KNi2Se2 in I4/mmm, Al_Ni defect, 1 out of 10 by r²SCAN -> lattice constant a 3.885 Å, lattice constant c 13.40 Å, mean distance from the doped site to its 4 nearest neighbours 2.433 Å, change in volume per atom 1.484 %
CsGaTeS in Cc by PET-OMat-S+D3(BJ) (machine-learned potential) -> volume 35.5 Å³ per atom
In3GaSe3S in Cm by SevenNet-l3i5+D3(BJ) (machine-learned potential) -> volume 27.7 Å³ per atom
IrPtSi2 in Pmn21 by PET-OMat-S (machine-learned potential) -> formation energy -0.73 eV per atom